Computed values

silver mercury neptunium oxide AgHg2NpO6 (space group P-1, triclinic); r2SCAN+rVV10; volume per atom 15 Å^3/atom
lithium cerium silver sulfide Li3Ce2AgS6 (space group C2/m, monoclinic); r2SCAN; E_hull 37 meV per atom; atomisation energy per atom 4.35 eV atom⁻¹; density ρ 4.10 g/cm^3
Fr2HgI2Cl2 (space group P2_1/m, monoclinic); r2SCAN+rVV10; mean Bader atomic volume of francium 43.1 Å³; mean Bader atomic volume of mercury 25.8 Å³; mean Bader atomic volume of iodine 55.1 Å³; mean Bader atomic volume of chlorine 34.2 Å³
yttrium silver fluoride YAg7F12 (space group P-1, triclinic); r2SCAN; stiffness matrix element C44 13.5 GPa; stiffness matrix element C55 14.4 GPa; stiffness matrix element C66 8.6 GPa; stiffness matrix element C14 -4.6 GPa; stiffness matrix element C15 -2.5 GPa; stiffness matrix element C16 -1.6 GPa